Calculated properties

With PBEsol, we obtain for Na5Pt2H6Cl (space group I-4m2) a density of 4.69 g/cm3 and a N(EF) of 0.08 per eV per atom.
With r2SCAN+rVV10, we obtain for NH3OF4 (space group P1, no. 1) (without spin polarization) a density of 1.96 g/cm3 and an E_coh of 3.32 eV/atom.
With r²SCAN, we obtain for cobalt nickel beryllium boride (Co2NiBe2B) (space group Cmcm, no. 63) a density of 6.61 g/cm3, an E_coh of 4.89 eV/atom and a N(EF) of 0.39 per eV per atom.
Calculations on the Ca-Ni-In compound CaNiIn2 (space group Cmcm, no. 63) with r²SCAN yield a density of 6.40 g/cm3, a ΔE vs. competing phases of 2 meV atom⁻¹, an E_coh of 3.33 eV/atom and a N(EF) of 0.46 per eV per atom.
With r2SCAN+rVV10, we obtain for cesium scandium platinum phosphide (CsScPt4P2) (space group P4/mmm, no. 123) a density of 9.74 g/cm3, a ΔE vs. competing phases of 343 meV atom⁻¹, an E_coh of 5.17 eV/atom and a N(EF) of 0.68 per eV per atom.
Calculations on ZnZrNI3 (space group Pmmn) with r2SCAN+rVV10 yield a density of 5.16 g/cm3, a ΔE vs. competing phases of 21 meV atom⁻¹ and an E_coh of 3.93 eV/atom.
With optB86b-vdW, we obtain for (NO2)PF6 (space group R-3, no. 148) a density of 2.61 g/cm3.
Calculations on Mg2AuAl3 (space group P63/mmc) with r²SCAN yield a density of 5.11 g/cm3, a ΔE vs. competing phases of 10 meV atom⁻¹ and a N(EF) of 0.25 per eV per atom.
With r²SCAN, we obtain for potassium nitride (KN3) (space group R-3m, no. 166) a density of 2.02 g/cm3, a ΔE vs. competing phases of 59 meV atom⁻¹ and an E_coh of 3.94 eV/atom. Experiment gives KN3 (I4/mcm) a density of 2.038 g/cm³.
Calculations on cesium tin phosphide (Cs2SnP2) (space group Ibam, no. 72) with r²SCAN yield a density of 3.93 g/cm3, a ΔE vs. competing phases of 13 meV atom⁻¹ and an E_coh of 2.79 eV/atom.
Calculations on molybdenum iridium phosphide (MoIrP) (space group Pnma, no. 62) with r²SCAN yield a density of 12.76 g/cm3, a ΔE vs. competing phases of 47 meV atom⁻¹, an E_coh of 5.93 eV/atom and a N(EF) of 0.19 per eV per atom.
With r2SCAN+U, we obtain for β2-Na2UF6 a density of 5.79 g/cm3. When it is measured, the density is 5.74 g/cm³ (β2, hexagonal, X-ray diffraction).
With r²SCAN, we obtain for rubidium zinc antimonide (RbZnSb2) (space group P21/c, no. 14) a density of 4.67 g/cm3, a ΔE vs. competing phases of 66 meV atom⁻¹ and an E_coh of 2.15 eV/atom.
Calculations on SbSCl (space group Pnma, no. 62) with r2SCAN+rVV10 yield a density of 4.15 g/cm3, a ΔE vs. competing phases of -12 meV atom⁻¹ and an E_coh of 3.08 eV/atom.
With r²SCAN, we obtain for thorium nickel hydride (ThNi5H) (space group P3m1, no. 156) a density of 10.14 g/cm3, a ΔE vs. competing phases of 49 meV atom⁻¹, an E_coh of 4.80 eV/atom and a N(EF) of 0.81 per eV per atom.
Calculations on YPO4 (space group Cmcm, no. 63) with r²SCAN yield a density of 4.21 g/cm3, a ΔE vs. competing phases of 25 meV atom⁻¹ and an E_coh of 6.42 eV/atom. Experiment gives YPO4 (xenotime, I41/amd) a density of 4.307 g/cm³ (298 K).
Calculations on the V-Au-Be compound VAuBe4 (space group P-3m1, no. 164) with r²SCAN yield a density of 7.67 g/cm3, a ΔE vs. competing phases of -18 meV atom⁻¹, an E_coh of 4.09 eV/atom and a N(EF) of 0.43 per eV per atom.
Calculations on potassium nickel fluoride (K2NiF6) (space group Fm-3m, no. 225) with r2SCAN+rVV10 yield a density of 3.33 g/cm3 and an E_coh of 3.87 eV/atom.
Calculations on Pd2GeSb (space group P-6m2, no. 187) with PBEsol yield a density of 9.20 g/cm3 and a N(EF) of 0.31 per eV per atom.
Calculations on the Sr-Mg-Hg compound Sr2Mg3Hg (space group R-3m, no. 166) with r²SCAN yield a density of 4.23 g/cm3, a ΔE vs. competing phases of 41 meV atom⁻¹, an E_coh of 1.76 eV/atom and a N(EF) of 0.71 per eV per atom.
Calculations on calcium magnesium nitride (CaMg2N2) (space group P-3m1, no. 164) with r²SCAN yield a density of 2.97 g/cm3, a ΔE vs. competing phases of -48 meV atom⁻¹ and an E_coh of 4.00 eV/atom.
Calculations on Cu3Se8 (space group R-3) with r²SCAN yield a density of 6.02 g/cm3, a ΔE vs. competing phases of 73 meV atom⁻¹, an E_coh of 2.94 eV/atom and a N(EF) of 0.77 per eV per atom.
With r2SCAN+rVV10, we obtain for NiAs-type TiTe (space group P63/mmc) a density of 6.92 g/cm3, a ΔE vs. competing phases of 113 meV atom⁻¹, an E_coh of 4.42 eV/atom and a N(EF) of 0.74 per eV per atom.
With r2SCAN+rVV10, we obtain for MoSb2O6 (space group Fmm2, no. 42) a density of 5.75 g/cm3, a ΔE vs. competing phases of 10 meV atom⁻¹ and an E_coh of 4.95 eV/atom.